KNaAg₂C₄N₄ (P2/m, monoclinic), at a pressure of 2 GPa by AM05 → volume 18 A^3/atom
In3NbO4 (Imm2) by WC → heat of formation -1.6 eV per atom
SiGe (P6₃mc, hexagonal), (101̄0)-plane biaxial strain: +1% by Tersoff (force field) → volume 22 A^3/atom
In2AlAsSb2 (P3m1), +1% biaxial strain in the (0001) plane by r²SCAN+SOC → volume 31 A^3/atom
Hf₂Cu₂Si₂AsP (P4mm, tetragonal) by DFT-LDA → density of states within about 0.2 eV of the Fermi energy 0.176 states/eV per atom
Nb₄Ni₄SiGe₃ (I4mm, tetragonal), +1.5% strain along [110], no Poisson relaxation by optB88-vdW → density of states within about 0.4 eV of the Fermi energy 0.735 states/eV per atom
aluminum phosphide (AlP) (P4₂/mnm, tetragonal), +3% strain along [001], no Poisson relaxation by HSE → calculated VBM–CBM gap 2.2 eV; vs measured: unstrained AlP (F-43m): band gap 2.5 eV (0 K)
RuPt₂Au (P4/mmm, tetragonal) by r²SCAN → heat of formation 0.0 eV per atom
CaCu₂SiS₄ (I4̄2m, tetragonal), ε_[100] = -0.8%, uniaxial by RS-DDH → calculated VBM–CBM gap 3.2 eV
Sr₃NbSn₂O₉ (P3̄m1, trigonal) by r²SCAN → minimum optical phonon frequency ω_min at the Γ point (imaginary modes negative) -102.3 1/cm
InAl₃P₄ (Pmm2, orthorhombic) by AFQMC → E_coh per atom 4.089 eV per atom
Rh₂CuAl (Fm3̄m, cubic) by DFT-LDA → density of states within about 0.2 eV of the Fermi energy 0.990 states/eV per atom, avg. Fermi velocity v_F 3.472 10⁵ m/s
B2AsN (P-4m2), +1% biaxial strain in the (001) plane by HISS → calculated minimum direct band gap 1.244 eV, elastic strain energy 2.827 meV per atom, mean in-plane stress (negative in compression) 4.819 GPa
Al₂S₂IBr (Cm, monoclinic), shear strain of +3.6% between the [010] and [100] directions by HSE06+D3 → calculated minimum direct band gap 2.845 eV, elastic strain energy 0.632 meV per atom, shear component of the stress tensor 0.187 GPa
VNi2Ag (P4/mmm) by GGA-PBEsol → minimum optical phonon frequency ω_min at the Γ point (imaginary modes negative) 110.9 1/cm
Cs3KS2 (P-4m2) by GGA-PBEsol → CBM effective mass 0.35 m₀
La₂Ni₃Ge (P6̄m2, hexagonal) by MS0 → heat of formation -0.5 eV per atom
RbPtO₆I (P312, trigonal) by r²SCAN (remark: without LO-TO splitting) → ω_max(Γ) 666 1/cm
Si₅Ge₃Sn₂ (R3m, rhombohedral), at a pressure of 1 GPa by GGA-PBEsol → density of states within about 0.2 eV of the Fermi energy 0.082 states/eV per atom
Ru₂Ni₄Al₃Ge₃ (I4/mmm, tetragonal) by r²SCAN → heat of formation -0.4 eV per atom
Cd₂Zn₃S₄Te (R3m, rhombohedral) by r²SCAN → minimum optical phonon frequency ω_min at the Γ point (imaginary modes negative) 19.70 1/cm, mean phonon thermal conductivity κ_ph at a temperature of 300 K 2.213 W/m-K, κ_L perpendicular to c at 300 K 2.836 W/m-K, lattice thermal conductivity (κ_xx + κ_yy + κ_zz)/3 at 300 K with one isotope per element 2.260 W/m-K
BaAu₂P₄ (Fddd, orthorhombic) by r²SCAN → minimum optical phonon frequency ω_min at the Γ point (imaginary modes negative) 21.30 1/cm
CaSn₃Te₄ (Pm3̄m, cubic) by DFT-LDA → heat of formation -0.6 eV per atom
Al₇P₄Sb₃ (R3, rhombohedral) by AM05 (remark: doubtful: it includes the strain energy of another functional's geometry) → heat of formation -0.3 eV per atom
WZrS2Se2 (P3m1) by rVV10 → minimum optical phonon frequency ω_min at the Γ point (imaginary modes negative) 19.67 1/cm
Zr₆ScGa₂N₃ (C2/m, monoclinic) by r²SCAN+rVV10 → density of states within about 0.4 eV of the Fermi energy 0.711 states/eV per atom
Cr3W5 (Im-3m) by rMS-RPBEl → volume 14 A^3/atom
InAlPAs (P-4m2) by DFT-LDA → heat of formation -0.4 eV per atom
Ca₄Cu (Pm3̄m, cubic) by WC → density of states within about 0.2 eV of the Fermi energy 1.004 states/eV per atom
Ca₄Mg₂Sb₃As (Cm, monoclinic), constrained to the Sr₄Mg₂Sb₃As lattice by r²SCAN → mean distance to the closest neighbouring atom 2.974 Å, average distance from the Ca site to the atoms in its nearest-neighbour shell 3.401 Å
seleninyl fluoride (SeOF₂) (Pca2₁, orthorhombic) by HSE06+D3(BJ) (remark: without LO-TO splitting) → ω_max(Γ) 988 1/cm
AgInCl3Br (P1) by G0W0+BSE → binding energy of the lowest Q = 0 exciton 0.820 eV, lowest bright exciton energy 4.382 eV, BSE refractive index at 589 nm 1.782